| Crystal | Space group | Case | Functional | Remark | Result |
|---|---|---|---|---|---|
| alpha-quartz SiO$_{2}$ | - | O$_{\mathrm{i}}$ defect, charge +1, spin 1/2, about C1 symmetry, nucleus: O with 1 O at 1.31 Å and 1 Si at 1.78 Å, with the most spin | DD-PBE0 on HSE06 geometries | - | ¹⁷O isotropic hyperfine coupling constant -57.8 MHz; ¹⁷O anisotropic HFCC A$_{aniso}$ (A∥ = A$_{iso}$ + 2A_aniso) -89.2 MHz; nuclear quadrupole coupling constant of ¹⁷O -13.8 MHz; integrated spin magnetization in the atom's Voronoi volume 0.487 electrons |
| monoclinic ZrO$_{2}$ | - | H$_{\mathrm{i}}$ defect, charge 0, spin 1/2, about C1 symmetry, nucleus: O with 4 Zr at 2.15 to 2.29 Å, 2.15 Å from the atom with the most spin | HSE06 | this charge is never the stable one | ¹⁷O isotropic hyperfine coupling constant 0.69 MHz; ¹⁷O anisotropic HFCC A$_{aniso}$ (A∥ = A$_{iso}$ + 2A_aniso) -6.54 MHz; integrated spin magnetization in the atom's Voronoi volume 0.075 electrons; atomic p spin population ρ$_{p}$ (PAW sphere) 0.016 electrons |
| baddeleyite-type HfO$_{2}$ | - | V$_{\mathrm{Hf}}$-V$_{\mathrm{O}}$ pair, charge -3, spin 1/2, on the O site with 3 Hf at a mean 2.08 Å, about C1 symmetry, nucleus: O with 2 Hf at 1.93 Å, 3.74 Å from the atom with the most spin | r²SCAN on HSE06 geometries | in a test radical the isotropic part was over 25% off the all-electron value | ¹⁷O isotropic hyperfine coupling constant -6.62 MHz; ¹⁷O anisotropic HFCC A$_{aniso}$ (A∥ = A$_{iso}$ + 2A_aniso) -1.41 MHz |
| ZnO | - | V$_{\mathrm{Zn}}$ defect, charge +1, spin 3/2, about C3v symmetry, nucleus: O with 4 Zn at 1.95 to 1.98 Å, 3.04 Å from the atom with the most spin, mean of 6 alike | DD-PBE0 on HSE06 geometries | - | ¹⁷O isotropic hyperfine coupling constant -1.02 MHz; ¹⁷O anisotropic HFCC A$_{aniso}$ (A∥ = A$_{iso}$ + 2A_aniso) -1.99 MHz; nuclear quadrupole coupling constant of ¹⁷O -0.64 MHz; integrated spin magnetization in the atom's Voronoi volume 0.032 electrons |
| cubic In$_{2}$O$_{3}$ | - | C$_{\mathrm{O}}$-V$_{\mathrm{O}}$ pair, charge +1, spin 1/2, about C1 symmetry, nucleus: O with 4 In at 2.15 to 2.30 Å, 2.95 Å from the atom with the most spin | DD-PBE0 on HSE06 geometries | this charge is never the stable one | ¹⁷O isotropic hyperfine coupling constant -25.3 MHz; ¹⁷O anisotropic HFCC A$_{aniso}$ (A∥ = A$_{iso}$ + 2A_aniso) -8.55 MHz; nuclear quadrupole coupling constant of ¹⁷O 3.10 MHz; integrated spin magnetization in the atom's Voronoi volume 0.048 electrons |
| InGaZnO$_{4}$ | #10 | Cr$_{\mathrm{Ga}}$ defect, Ga and Zn ordered in rows, charge +2, spin 1/2, about Cs symmetry, nucleus: O with 1 Cr at 1.80 Å and 3 In at 2.26 to 2.40 Å, 1.8 Å from the atom with the most spin | r²SCAN on HSE06 geometries | in a test radical the isotropic part was over 25% off the all-electron value | ¹⁷O isotropic hyperfine coupling constant -2.52 MHz; ¹⁷O anisotropic HFCC A$_{aniso}$ (A∥ = A$_{iso}$ + 2A_aniso) -7.81 MHz |
| α-Al$_{2}$O$_{3}$ | #167 | C$_{\mathrm{O}}$ defect, charge +3, spin 1/2, about C1 symmetry, nucleus: O with 1 C at 1.43 Å and 3 Al at 1.95 to 2.07 Å, 1.43 Å from the atom with the most spin | r²SCAN on HSE06 geometries | in a test radical the isotropic part was over 25% off the all-electron value | ¹⁷O isotropic hyperfine coupling constant -15.4 MHz; ¹⁷O anisotropic HFCC A$_{aniso}$ (A∥ = A$_{iso}$ + 2A_aniso) -12.3 MHz |
| sinoite (Si$_{2}$N$_{2}$O) | - | O$_{\mathrm{N}}$ defect, charge 0, spin 1/2, about C1 symmetry, nucleus: O with 2 Si at 1.62 to 1.63 Å, 4.4 Å from the atom with the most spin | DD-PBE0 on HSE06 geometries | this charge is never the stable one | ¹⁷O isotropic hyperfine coupling constant -4.65 MHz; ¹⁷O anisotropic HFCC A$_{aniso}$ (A∥ = A$_{iso}$ + 2A_aniso) -0.77 MHz; nuclear quadrupole coupling constant of ¹⁷O -5.55 MHz; integrated spin magnetization in the atom's Voronoi volume 0.005 electrons |